Ba2PtSi (Amm2, orthorhombic) by PET-OMat-S (machine-learned potential) -> Voigt–Reuss–Hill shear modulus 10.30 GPa, Hill Young's modulus EH 28.33 GPa, VRH Poisson's ratio 0.375, polycrystalline longitudinal sound velocity 2.815 km s⁻¹, transverse sound velocity vt of the polycrystalline aggregate 1.260 km s⁻¹, Debye temperature from elastic constants 133.5 K
CaScSb (I4/mmm) by SevenNet-0 (machine-learned potential) -> Voigt–Reuss–Hill shear modulus 16.69 GPa, Hill Young's modulus EH 44.59 GPa, C11 62.28 GPa, C12 34.97 GPa, C13 35.69 GPa, C33 70.33 GPa
LaInZnSe3 (P2_1/m, monoclinic) by MACE-MPA-0 (machine-learned potential) -> Voigt–Reuss–Hill shear modulus 14.52 GPa, Hill Young's modulus EH 35.75 GPa, highest Γ-point phonon frequency of the simulation cell 197.1 1/cm, VRH Poisson's ratio 0.231, polycrystalline longitudinal sound velocity 2.902 km s⁻¹, transverse sound velocity vt of the polycrystalline aggregate 1.717 km s⁻¹
Ta3Nb4N7 (P3m1, trigonal) by DFT (PBEsol) -> Voigt–Reuss–Hill shear modulus 240.4 GPa, Hill Young's modulus EH 586.2 GPa, C11 634.0 GPa, C12 216.8 GPa, C13 153.3 GPa
HfZr3Pd2 (P4mm) by PET-OMAD-S (machine-learned potential) -> Voigt–Reuss–Hill shear modulus 37.51 GPa, Hill Young's modulus EH 102.2 GPa, C11 179.8 GPa, C12 91.85 GPa, C13 116.7 GPa, C33 124.3 GPa
AgGe2As3 (Cc, monoclinic) by SevenNet-0 (machine-learned potential) -> Voigt–Reuss–Hill shear modulus 7.85 GPa, Hill Young's modulus EH 22.43 GPa, highest Γ-point phonon frequency of the simulation cell 219.7 1/cm, VRH Poisson's ratio 0.428, polycrystalline longitudinal sound velocity 3.458 km s⁻¹, transverse sound velocity vt of the polycrystalline aggregate 1.223 km s⁻¹
ZrTaNb2 (P4/mmm, tetragonal) by PET-MAD-S 1.6 (machine-learned potential) -> Voigt–Reuss–Hill shear modulus 33.33 GPa, Hill Young's modulus EH 91.17 GPa, C11 157.8 GPa, C12 96.34 GPa, C13 86.73 GPa, C33 178.7 GPa
V5Ir (Cmmm, orthorhombic) by PET-MAD-S 1.6 (machine-learned potential) -> Voigt–Reuss–Hill shear modulus 62.92 GPa, Hill Young's modulus EH 169.5 GPa, VRH Poisson's ratio 0.347, polycrystalline longitudinal sound velocity 5.371 km s⁻¹, transverse sound velocity vt of the polycrystalline aggregate 2.600 km s⁻¹, Debye temperature from elastic constants 367.3 K